Simulation summary

[PET-OMat-S (machine-learned potential)] bismuth chromite (BiCrO₃) (space group No. 155) (remark: without LO-TO splitting): ω_max(Γ) = 587 cm⁻¹
[DFT-PBE] ZrSnS₄ (space group No. 115) (remark: without LO-TO splitting): ω_max(Γ) = 359 cm⁻¹
[DFT-PBEsol] B2 WMo (space group Pm-3m), -1.5% uniaxial strain along [111] (remark: without LO-TO splitting): ω_max(Γ) = 198 cm⁻¹
[MACE-MPA-0 (machine-learned potential)] Pb₂SnTiO₆ (space group No. 99) (remark: without LO-TO splitting): ω_max(Γ) = 713 cm⁻¹